## orthorhombic In₄SbBi₃ (No. 51), Pmma-ordered, unlike-pair fraction 50%
GGA-PBE results
relative energy taking the Pmma atomic ordering with 25% unlike-species pairs as zero: 1.082 meV per atom